Q: What does DFT-r2SCAN give for tetragonal WNi3AlGa in P4mm, No. 99?
A: The density of states N(E) averaged over approximately EF ± 0.2 eV is 0.604 states/eV per atom.

Q: What does DFT-PBEsol give for ScHfYTi5 in Amm2?
A: The density of states N(E) averaged over approximately EF ± 0.2 eV is 0.945 states/eV per atom.

Q: What does DFT (LDA) give for orthorhombic CrOs3Al2 in Cmmm, No. 65?
A: The density of states N(E) averaged over approximately EF ± 0.2 eV is 0.749 states/eV per atom and the largest single-site spin moment (m_max) is 0.000 μ_B.

Task: estimate the revTPSS result for TiAl2 in Cmmm.
Answer: density of states N(E) averaged over approximately EF ± 0.2 eV 0.436 states/eV per atom